Simulation summary

F-43m InSb(110) grown on F-43m YNiBi(110), lattice match 2 was studied in r2SCAN+rVV10, where its work of separation equals 1.33 J/m², its shortest interfacial contact distance equals 2.54 Å and its interface dipole potential step ΔV equals 0.540 eV.
Within r2SCAN+rVV10, Pnnm InS(100) grown on R-3m RbTmO2(10-14), lattice match 2 is found to have a work of separation of 0.211 J/m², a shortest interfacial contact distance of 3.21 Å and an interface dipole potential step ΔV of 1.61 eV.
Within r2SCAN+rVV10 with HSE06 band edges, I-42d ZnSnSb2(110) contacted by P6/mmm NdGa2(10-12) (remark: this method failed a lab check: a barrier's change between two metals on one substrate; 4f levels left out) is found to have an electron Schottky barrier of 0.434 eV and a hole Schottky barrier of -0.0723 eV.
Within r2SCAN+rVV10 with HSE06 band edges, C2/c BiVO4(010) contacted by Im-3m W(100) (remark: this method failed a lab check: a barrier's change between two metals on one substrate) is found to have an electron Schottky barrier of 0.475 eV and a hole Schottky barrier of 2.66 eV.